| formula | space group | system | functional | remark | result |
|---|---|---|---|---|---|
| rutile GeO2 | - | nitrogen–vacancy defect pair (N(O)–v(O)), charge +4, C1 but nearly Cs symmetry, local vibrational mode: the highest of 2, mainly a stretch of O-N | HSE06 at r²SCAN's lattice | its lab check passed, but had no case like this | ν_harm 1365 cm^-1 |
| interstitial H inside the layer of free-standing monolayer GaS | - | - | DFT-HSE06 | such sites, shapes and spins missed their lab check | net spin magnetic moment (q = -1) 0.0 μB; H–Ga bond length to the nearest neighbor (q = -1) 1.85 Å; Bader charge of H for the defect in charge state -1 -0.53 e |
| Co at the coincidence interface of Mo(110) with N-terminated WC-type TaN(0001) | - | one solute atom per 1.05 nm², matched at 15:14 surface cells, rotated by 0.4°, TaN strained by 1.4% and -0.7% | DFT-PBEsol | the same calculation in r2SCAN missed its lab check; an idealized interface, with no sites tried inside the TaN; the fracture surfaces are metastable | Rice-Wang strengthening energy per solute atom (positive = strengthening, negative = embrittling), solute remaining on the Mo surface -0.61 eV |
| surface reaction Si2H6(ads) + F(ads) → SiH3SiH2(ads) + HF(ads) on Ir(211) bearing 12.8 preadsorbed F per nm² | - | 1.09 nm² cell | r²SCAN+rVV10//rev-vdW-DF2 | the same calculation in rev-vdW-DF2 missed its lab check on clean surfaces' barriers; the layer rearranges into a higher form than its reference, and a lower one may exist; a pose with a barely broken bond is lower; an adsorbed state may be short-lived; it may split as it lands; an earlier saddle may be higher; the top lies below the separated reactants or products | barrier height from the separately adsorbed reactants -0.55 eV |
| Si2H6 adsorbed on Si-terminated PtSi(011) (axes b < a < c) precovered with 4.4 PF3 per nm² | - | 1.58 nm² cell | rev-vdW-DF2 | the layer rearranges into a lower form than its reference; the search may have missed a lower arrangement of the layer | net charge of the adsorbed species by Bader analysis 0.04 e; work function change upon adsorption, ΔΦ -0.03 eV; highest harmonic vibrational frequency of the adsorbate 2175 cm^-1 |
| InGaZnO4 in a low-density amorphous state at 5.53 g/cm³ | - | O atom (bonded to 1 In and 3 Zn; 3.54 Å from the defect) at interstitial H (charge +1; as a hydroxyl; nearest metals Ga at 2.3 Å, Zn at 2.3 Å, Zn at 2.7 Å, Ga at 2.8 Å and In at 3.0 Å) | LAK on r²SCAN geometries | such values missed their lab check; a learned potential made the glass | ¹⁷O quadrupolar coupling constant C_Q -1.45 MHz |
| β-Si3N4(0001) (OH: 6.0 nm⁻², NH: 6.0 nm⁻²) | - | etch step (*N)2(*NH)Si(OH) + HF(g) + HF(g) → (*N)(*NH)SiF(OH) + *NH + HF(g) (HF breaking the Si-N back bond (to *N), with a second HF as the proton's relay), 1.50 nm² cell | HSE06-D3(BJ)//r²SCAN+rVV10 | r2SCAN+rVV10 missed its lab check on barriers; a higher saddle may lie on the way; the saddle may be that of another motion; the surface is metastable, as it has a lower form | energy barrier from the adsorbed reactants to the transition state 1.37 eV; ΔE‡ measured from the separated reactants 0.28 eV; Ea,rev (from adsorbed products) 0.75 eV |
| O3 adsorbed on Cu(100) bearing a half-monolayer c(2×2) Cl adlayer in fourfold hollow sites | - | coverage 0.99 per nm², intact | r²SCAN+rVV10 | not checked against measurements; at best metastable, as a reacted form is lower in r2SCAN+rVV10; a bond of the surface opens | adsorption energy, negative when adsorption is favourable -0.68 eV |
| bimolecular gas-phase exchange TaH(CH3)2Cl2 + AlH3 → TaH2(CH3)Cl2 + AlH2(CH3) | - | - | ωB97X-D3(BJ) | - | singlet TS entropy with respect to the isolated reactants (step 2 of 2, 298 K, 1 bar) -167.7 J/(mol K); ZPE(TS) − ΣZPE(separated reactants) for step 2 of 2 on the singlet path 11.9 kJ mol⁻¹ |
| zinc-blende GaAs | - | silver interstitial (Ag(i)), charge +1, atom: Ga with 4 As at 2.40 to 2.54 Å and 1 Ag at 2.62 Å, 2.6 Å from the defect | HSE06 ΔSCF on r²SCAN geometries | such values missed their lab check, which had only other elements; one k-point can split like atoms by about 0.3 eV | Ga 2p BE shift vs. pristine crystal 0.43 eV |
| bare α-Al2O3(0001) | - | P atom (bonded to 3 Cl, and to Al of the surface) of intact adsorbed PCl3, coverage 0.73 per nm² | r²SCAN on r²SCAN+rVV10 geometries | at best metastable, as a reacted form is lower; less sure, as electrons probably drifted into a level that the hole pulls down | q_Bader(P) with the core hole (hole charge included) 0.77 e; core-hole-induced increase in the adsorbate's Bader electron count (overestimates CT) 0.32 |
| Ge on the Al site at the (112)[1-10] symmetric tilt grain boundary in θ-CuAl2 | - | one solute atom per 0.83 nm² | DFT-PBEsol | not checked against measurements; the fracture surfaces are metastable | Rice-Wang change in work of separation per solute atom, solute at its most stable site on either fracture surface (negative if embrittling) -1.01 eV |
| aqueous-phase hydrolysis of the Ge-O linkage by H3O⁺ in the Ge(OH)3-OGe(OH)3 cluster representing GeO2 | - | 6 further explicit waters, etchant at 1 mol/L, associative path | r²SCAN-D4/SMD//B3LYP-D4 | this method missed its lab check; probably too high, as the hydronium must stay beside the bond | Gibbs free energy change for forming the third intermediate (adduct) from the isolated reactants at 25 °C 28.9 kJ mol⁻¹; Gibbs free energy of the fourth transition state (Ge-O bond cleavage) relative to the separated reactants at 25 °C 33.6 kJ mol⁻¹; ΔG of the product complex vs. separated reactants (25 °C) 8.6 kJ mol⁻¹ |
| SiO2 | P41212 | α-cristobalite structure, in tension along [100], other stresses relaxed | DFT-PBEsol | the structure may change to another form before the highest stress | true stress at 17.5% tensile strain 19.5 GPa; true stress at 20% tensile strain 23.4 GPa; true stress at 22.5% tensile strain 27.2 GPa; true stress at 25% tensile strain 31.1 GPa; true stress at 27.5% tensile strain 34.8 GPa; true stress at 30% tensile strain 38.4 GPa |
| aqueous conversion of [NiF4(H2O)2]⁻ (octahedral, doublet) to [NiF4(H2O)]⁻ (trigonal bipyramidal, quartet) | - | balanced by liquid water | ωB97M-V/SMD//B3LYP-D4 with no outer waters | not checked against measurements | standard-state Gibbs free energy change (25 °C) 20.3 kJ mol⁻¹ |
| Si0.5Ge0.5(100)-(2×1), with one H on each dimer atom, then modified (H replaced by F: 4.9 per nm²) | - | recoil ejection of Ge from the surface, kick along the outward normal to the Ge atom, which has 2 Ge-Si and 1 Ge-Ge bonds to the surface and lies 2.62 Å below the highest atom, 1.22 nm² cell at 0 K | r²SCAN molecular dynamics | not checked against measurements; a weaker kick sends it skimming sideways, and might free it in the end; from the kinematics of one elastic head-on hit from behind, so not a sputtering threshold | He ion energy required to give the threshold recoil in a head-on elastic collision 37.2 eV; Ne ion energy required to give the threshold recoil in a head-on elastic collision 10.8 eV; Ar ion energy required to give the threshold recoil in a head-on elastic collision 8.04 eV; Kr ion energy required to give the threshold recoil in a head-on elastic collision 7.40 eV; Xe ion energy required to give the threshold recoil in a head-on elastic collision 8.03 eV; electron beam energy at the knock-on threshold 203 keV |
| gaseous WF3Cl | - | name: chlorotrifluorotungsten | binary-encounter-Bethe (BEB) theory on G0W0 levels//ωB97X-D3(BJ) | not checked against measurements; a ground state's spin is unsure | total electron impact ionisation cross-section at 70 eV 10.8 Å²; total electron impact ionisation cross-section at 100 eV 11.1 Å²; total electron impact ionisation cross-section at 200 eV 9.52 Å²; total electron impact ionisation cross-section at 500 eV 5.99 Å²; total electron impact ionisation cross-section at 1000 eV 3.74 Å² |
| Zn4SeS3 | P-43m | As on Zn's site, an ordered alloy, with the pure elements as reservoirs | rev-vdW-DF2 with HSE06 band edges | not checked against measurements | defect formation enthalpy with the Fermi energy at midgap 2.80 eV; most stable charge state with the Fermi level at midgap 1 e |
| gaseous WCl5(OtBu) | - | name: (tert-butoxo)pentachlorotungsten | ωB97X-D3(BJ) | - | Hirshfeld partial charge on tungsten 0.62 e; minimum Hirshfeld charge on a single Cl atom -0.16 e; maximum Hirshfeld atomic charge q_max(Cl) -0.13 e; total Hirshfeld charge of the OC(CH₃)₃ fragment 0.11 e |
| bimolecular gas-phase exchange Al(C2H5)Cl2 + Zn(C2H5)2 → Al(C2H5)2Cl + Zn(C2H5)Cl | - | - | collision-limit rate theory on PW6B95-D3(BJ)//ωB97X-D3(BJ) | not checked against measurements; no saddle was found, and the real rate may be far lower | log10 of the upper-bound bimolecular rate constant in cm³/(molecule·s) at 100 °C (high-pressure limit) -9.7; log10 of the upper-bound bimolecular rate constant in cm³/(molecule·s) at 200 °C (high-pressure limit) -9.7; log10 of the upper-bound bimolecular rate constant in cm³/(molecule·s) at 300 °C (high-pressure limit) -9.7; log10 of the upper-bound bimolecular rate constant in cm³/(molecule·s) at 400 °C (high-pressure limit) -9.8 |
| protonolysis reaction TaBr5 + HN(CH3)2 → Ta(N(CH3)2)Br4 + HBr in the gas phase | - | - | PW6B95-D3(BJ)//ωB97X-D3(BJ) | the same calculation in ωB97M-V missed its lab check on transition metals' reaction enthalpies | enthalpy of reaction at 298 K 4.1 kJ mol⁻¹ |
| gaseous InMe2(PH3) | - | name: dimethyl(phosphine)indium | binary-encounter-Bethe (BEB) theory on G0W0 levels//ωB97X-D3(BJ) | not checked against measurements | electron energy E_max at peak ionization cross section 66 eV |
| galena (PbS) | Fm-3m | B on S's site | r²SCAN+rVV10 | - | nearest-neighbor B-S distance (charge state +3) 1.79 Å; B dopant offset from the lattice site at q = +3 2.99 Å |
| reaction HCl* → Cl* + H* on Ni-terminated δ-Ni2Si(100) (axes b < a < c) precovered with 2.9 PF3 per nm² | - | 1.05 nm² cell | harmonic transition-state theory on r²SCAN+rVV10//rev-vdW-DF2 | the same calculation in rev-vdW-DF2 missed its lab check on clean surfaces' barriers | log10 of the forward rate constant in s⁻¹ at 200 °C 12.8; log10 of the forward rate constant in s⁻¹ at 300 °C 12.8; log10 of the forward rate constant in s⁻¹ at 400 °C 12.9; log10(k_rev/s⁻¹) at 300 °C, per site at unit coverages 4.1 |
| monoclinic ZrO2 | P21/c | La on Zr's site next to La on Zr's site, charge -1, spin 1/2, about C1 symmetry, nucleus: O with 3 Zr at 2.06 to 2.15 Å, 2.56 Å from the atom with the most spin | PBEsol on HSE06 geometries | this charge is never the stable one; the sign means little, as η is near 1 | quadrupolar coupling constant χ of oxygen-17 1.27 MHz |
| gaseous SH(NEt2) | - | name: (diethylamido)hydridosulfur | binary-encounter-Bethe (BEB) theory on G0W0 levels//ωB97X-D3(BJ) | not checked against measurements | ⟨σ_ion v⟩ for Maxwellian electrons at kT_e = 2 eV 5.2e-16 m³/s; ⟨σ_ion v⟩ for Maxwellian electrons at kT_e = 3 eV 4e-15 m³/s; ⟨σ_ion v⟩ for Maxwellian electrons at kT_e = 5 eV 2.5e-14 m³/s; ⟨σ_ion v⟩ for Maxwellian electrons at kT_e = 10 eV 1.3e-13 m³/s |
| Ni(111) with 1.2 I/nm² on the terrace | - | etch step *NiI + *I → NiI2(g) (the Ni is an adatom, and takes I from the terrace), 0.83 nm² cell | RPBE//r²SCAN+rVV10 | not checked against measurements; the open-shell product is less sure | effective barrier including desorption, defined as the largest rise from any state to a later state 2.43 eV |
| antiparallel AbC BaaB stacking of a GaSe-prototype InS layer on a ZrSe2 layer | - | sites lettered from the bottom, anions in capitals, strained to a common lattice | optB86b-vdW | not checked against measurements | Δφ (electrostatic potential in vacuum, above minus below) -82.9 mV; rigid-layer shear (C) mode frequency 12.4 cm^-1; rigid-layer breathing mode frequency 28.2 cm^-1 |
| wurtzite-structure AlN containing 16.7 at.% zinc and 16.7 at.% titanium relative to total cations | - | (0001) film at 0% biaxial strain, one quasi-random Al32Zn8Ti8N48 cell, lowest unconstrained path found for polarization reversal in 48 formula units | DFT (LDA) | not checked against measurements | ferroelectric switching barrier 90.5 meV per formula unit |
| EtCp-covered CoSi2(110) with Co/Si termination | - | 1.21 nm² cell | r²SCAN+rVV10//rev-vdW-DF2 | not checked against measurements | mean reaction energy per adsorbate for forming the adlayer from CH4(g) and H2(g), at 0.8 nm⁻² 6.74 eV; mean reaction energy per adsorbate for forming the adlayer from CH4(g) and H2(g), at 1.6 nm⁻² 6.75 eV; mean reaction energy per adsorbate for forming the adlayer from CH4(g) and H2(g), at 2.5 nm⁻² 6.78 eV; mean reaction energy per adsorbate for forming the adlayer from CH4(g) and H2(g), at 3.3 nm⁻² 7.01 eV; mean reaction energy per adsorbate for forming the adlayer from CH4(g) and H2(g), at 4.9 nm⁻² 7.52 eV |
| cation-codoped polar orthorhombic HfO2 containing Y (12.5% of cation sites) and W (6.25% of cation sites) | - | stress-free, one quasi-random Hf26Y4W2O64 cell, uniform polarization reversal with the polar and spacer layers swapping roles | DFT-r2SCAN | the same calculation in r2SCAN+rVV10 missed its lab check; another path to the same state is lower; real films switch at far lower fields | Ec,int from the path's maximum slope, forward direction 13.4 MV/cm; Ec,int from the path's maximum slope, backward direction 9.9 MV/cm |
| zinc-blende ZnS(110) at one H2S per top Zn, of which 1/3 have split into SH and H | - | C atom (in C5H16NSi, which has no bond to the surface; bonded to 3 H and N; one of 2 alike) of reacted SiMe3(NMe2) (turned into C5H16NSi (with H from the slab, with no bond to the surface)), coverage 0.82 per nm² | r²SCAN on r²SCAN+rVV10 geometries | the surface is metastable, as it has a lower form; other products may be lower | ground-state Bader charge of C 0.31 e; q_Bader(C) with the core hole (hole charge included) -0.78 e; core-hole-induced increase in the adsorbate's Bader electron count (overestimates CT) 0.13; highest minus lowest initial-state C 1s core-level shift (CLS) among like atoms 0.10 eV |